{"formula": "Ba3IrO5 (barium iridium oxide)", "sg": "Immm", "xc": "r2SCAN meta-GGA", "remark": "the magnetic order is undecided", "largest atom-resolved magnetic moment [μ_B]": 0.25, "saturation magnetic polarisation Js [T]": 0.04, "absolute spin polarisation at the Fermi level [%]": 16, "magnetic energy difference ΔE = E_other − EFM (lowest-energy other order) [meV per magnetic atom]": 0.0}